{"formula": "Al-doped rutile TiO2 with 2 Al replacing Ti and 1 O vacancy per 12 formula units", "case": "disorder modeled by one unstressed quasirandom cell, P1 space group, ideal rutile frame with b ≥ a", "xc": "PBEsol", "remark": "the same calculation in PBEsol on the r2SCAN+rVV10 structure missed its lab check", "a-axis high-frequency permittivity ε∞": 6.30, "optical dielectric constant along the b axis": 6.26, "optical permittivity ε∞ along c": 7.21}
{"formula": "Al-doped SrTiO3 perovskite with 1 Al on Ti sites and 1 interstitial hydrogen per 8 f.u.", "case": "lowest-energy config. found, stress = 0, SG P1, pseudocubic a ≤ b ≤ c", "xc": "LDA", "remark": "the same calculation in PBEsol on the r2SCAN+rVV10 structure missed its lab check", "a-axis high-frequency permittivity ε∞": 5.80, "optical dielectric constant along the b axis": 5.74, "optical permittivity ε∞ along c": 5.91}
{"formula": "TiO2 (rutile)", "case": "(110) film clamped to the lattice of RuO2, space group Cmm2, the ideal rutile cell's axes a ≤ b", "xc": "PBEsol on r2SCAN+rVV10 geometries", "remark": "this method missed its lab check", "a-axis high-frequency permittivity ε∞": 7.54, "optical dielectric constant along the b axis": 7.54, "optical permittivity ε∞ along c": 7.94}
{"formula": "anatase TiO2 with 1 Be for Ti and 1 O vacancy in 12 formula units", "case": "lowest arrangement found, stress-free, space group Cm, the ideal anatase cell's axes a ≤ b", "xc": "LDA", "remark": "the same calculation in PBEsol on the r2SCAN+rVV10 structure missed its lab check", "a-axis high-frequency permittivity ε∞": 6.20, "optical dielectric constant along the b axis": 6.00, "optical permittivity ε∞ along c": 5.77}
{"formula": "anatase TiO2 with 1 Zr for Ti in 8 formula units", "case": "(101) film at +2% biaxial strain, space group P1, the ideal anatase cell's axes", "xc": "PBEsol", "remark": "the same calculation in PBEsol on the r2SCAN+rVV10 structure missed its lab check", "a-axis high-frequency permittivity ε∞": 6.67, "optical dielectric constant along the b axis": 6.27, "optical permittivity ε∞ along c": 5.93}
{"formula": "anatase TiO2 supercell of 8 formula units with 1 In and 1 V substituting for Ti", "case": "lowest arrangement found, stress-free, space group Cmm2, the ideal anatase cell's axes a ≤ b", "xc": "LDA", "remark": "the same calculation in PBEsol on the r2SCAN+rVV10 structure missed its lab check", "a-axis high-frequency permittivity ε∞": 6.79, "optical dielectric constant along the b axis": 6.43, "optical permittivity ε∞ along c": 5.84}
{"formula": "Ca-doped rutile TiO2 with 1 Ca replacing Ti and 1 O vacancy per 16 formula units", "case": "lowest arrangement found, stress-free, space group Fmm2, the ideal rutile cell's axes a ≤ b", "xc": "PBEsol on r2SCAN+rVV10 geometries", "remark": "this method missed its lab check; the rutile cell can't hold a distortion that may lower it", "a-axis high-frequency permittivity ε∞": 6.50, "optical dielectric constant along the b axis": 6.50, "optical permittivity ε∞ along c": 7.65}
{"formula": "(001)-oriented SrTiO3/BaTiO3 perovskite superlattice", "case": "1 and 3 cation planes in turn, stress-free, space group Cm, pseudocubic axes a ≤ b", "xc": "LDA", "remark": "the same calculation in PBEsol on the r2SCAN+rVV10 structure missed its lab check", "a-axis high-frequency permittivity ε∞": 6.31, "optical dielectric constant along the b axis": 6.31, "optical permittivity ε∞ along c": 6.35}
{"formula": "CaTiO3 perovskite (2 N_O + 1 O vacancy per 8 f.u.)", "case": "lowest-energy config. found, stress = 0, SG P1, pseudocubic a ≤ b ≤ c", "xc": "PBEsol on r2SCAN+rVV10 geometries", "remark": "this method missed its lab check", "a-axis high-frequency permittivity ε∞": 6.17, "optical dielectric constant along the b axis": 6.42, "optical permittivity ε∞ along c": 6.19}
{"formula": "TiO2 (anatase, 8 f.u.) with Gd on 1 of the Ti sites and 1 H in interstitial positions", "case": "lowest in energy of the arrangements tried, cell shape and volume relaxed, space group P1, parent anatase cell axes with a ≤ b", "xc": "PBEsol on r2SCAN+rVV10 geometries", "remark": "this method missed its lab check", "a-axis high-frequency permittivity ε∞": 5.90, "optical dielectric constant along the b axis": 6.23, "optical permittivity ε∞ along c": 5.65}
{"formula": "Al-doped rutile TiO2 with 2 Al replacing Ti and 1 O vacancy per 16 formula units", "case": "epitaxial (101) film at a biaxial strain of -2%, most stable of the arrangements tested, P1 structure, in the ideal rutile frame", "xc": "LDA", "remark": "the same calculation in PBEsol on the r2SCAN+rVV10 structure missed its lab check; the rutile cell can't hold a distortion that may lower it; for one orientation of the dopants", "a-axis high-frequency permittivity ε∞": 6.41, "optical dielectric constant along the b axis": 6.35, "optical permittivity ε∞ along c": 7.69}
{"formula": "Sr2TiO4 member of the Ruddlesden-Popper homologous series", "case": "(001) film clamped to the lattice of SrRuO3, space group I4/mmm, the ideal Ruddlesden-Popper cell's axes a ≤ b", "xc": "PBEsol on r2SCAN+rVV10 geometries", "remark": "this method missed its lab check", "a-axis high-frequency permittivity ε∞": 5.11, "optical dielectric constant along the b axis": 5.11, "optical permittivity ε∞ along c": 4.83}